Computed values

a 5-atom Ta cluster on W(110), lowest heaped or upright form
functional: r2SCAN+rVV10
shortest Ta-Ta distance in the cluster: 2.46 Å
nearest-neighbour distance to surface W: 2.48 Å
net Bader charge of the cluster: 1.13 e
ms of the cluster (Hirshfeld, net): 0.0 μB
E_adh (vs. isolated cluster at its as-adsorbed geometry, positive if bound): 20.91 eV

CH3CH2CH3(ads) → CH3CH2CH2(ads) + H(ads) on TiSi(210) (Si termination, b < c < a setting)
functional: optB88-vdW//rev-vdW-DF2
remark: not checked against measurements
reaction energy at infinite separation of the adsorbed species: 0.52 eV

monoclinic zirconium(IV) oxide (P2_1/c, monoclinic), Re incorporated on the Zr sublattice, spin magnetic moments of 1 and 2 μB in charge states +2 and +1, respectively
functional: DFT (r2SCAN)
remark: the host also self-traps holes; such energies were too low in their lab check
vertical optical emission energy, defect to valence band, charge +1 before capture: 0.61 eV
vertical photoionization energy for hole emission from charge state +2: 2.36 eV

the reaction Al(CH3)* + H* → Al* + CH4* on Ru(0001)
functional: RPBE//rev-vdW-DF2
remark: this method puts whole depositions too far uphill
reaction energy at infinite separation of the adsorbed species: 0.71 eV

BuNH2 adsorbed on hydroxylated α-Al2O3(0001), with 15.3 bridging OH per nm², coverage 0.73 per nm², intact
functional: r2SCAN+rVV10
minimum H-bond length, surface O-H···N (H···acceptor distance): 1.90 Å

amorphous HfO2 surface bearing 6.7 OH groups per nm², reaction [C4H9O3P]H* + HfCl4 → [C4H9O3P]HfCl3* + HCl at a full inhibitor layer of butylphosphonic acid (bound by BuPO3H2 + OH* → PC4H10O3* + H2O; 3.3 per nm²), less one molecule per cell,, at a gas pressure of 10 Pa, in a 1.19 nm² simulation cell
functional: transition-state theory on HSE06-D3(BJ)//r2SCAN+rVV10
remark: not checked against measurements; one patch of a glass that a learned potential made; the reference layer relaxed to a lower form; with estimated vibrations
common logarithm of the forward reaction rate coefficient (per second, from the adsorbed state) at 250 °C: 3.8

gaseous Ta(NtBu)(NMe2)⁻, doublet, anion of: (tert-butylimido)(dimethylamido)tantalum
functional: ωB97X-D3(BJ)
shortest centre–ligand Ta–N bond distance: 1.803 Å
longest Ta–N distance from the central atom to a ligand: 2.058 Å
N–Ta–N angle: 135 degrees

free-standing GeO2 in the rutile structure (P42/mnm, (110) slab, thickness = 4 cation layers), 1 adsorbed NH3 per face in a 2×1 cell (36 Å²)
functional: r2SCAN+rVV10
remark: not checked against measurements
surface excess stress parallel to the cell edge of length 5.75 Å (positive values indicate tension): 2.94 N/m
surface stress ⊥ 5.75 Å cell edge (+ tensile, − compressive): -1.06 N/m
magnitude of the surface shear stress along the 5.75 Å cell edge: 0.00 N/m

reaction AlCpCl2* → AlCl2* + (Cp)* on Al/Rh-terminated RhAl(110)
functional: rev-vdW-DF2
remark: this method puts whole depositions too far uphill
reaction energy at infinite separation of the adsorbed species: 0.09 eV

Rh(CH2CHCH2)3(ads) on H-precovered Rh(111) with an H areal density of 5.1 × 10^14 cm⁻², slab area 1.57 × 10⁻¹⁴ cm² per cell
functional: optB88-vdW//rev-vdW-DF2
remark: the same calculation in rev-vdW-DF2 missed its lab check on clean surfaces
adsorption energy (negative values indicate binding): -1.33 eV

amorphous InGaZnO4 of low density (5.53 g/cm³), Ga atom (bonded to 4 O; 3.74 Å from the defect) at an O vacancy holding one H (charge +1; as H on metal; the missing O was bonded to 1 In, 1 Ga and 1 Zn; nearest metals Ga at 1.7 Å, Zn at 2.0 Å, In at 2.3 Å, Ga at 2.8 Å and Ga at 3.3 Å)
functional: DFT (r2SCAN)
remark: such values missed their lab check; a learned potential made the glass; includes a lasting rearrangement of the glass
⁷¹Ga NMR quadrupolar coupling parameter C_Q: 18.5 MHz
electric-field-gradient (EFG) asymmetry η: 0.08

In-Ga-Zn oxide (amorphous, 4:2:3 metal atomic ratio), O atom (bonded to 3 In and 1 Zn at 2.00 to 2.29 Å), quenched structure 1, no defects
functional: HSE06 on r2SCAN geometries
remark: such values missed their lab check; a learned potential made the glass
NQCC C_Q for ¹⁷O: -2.19 MHz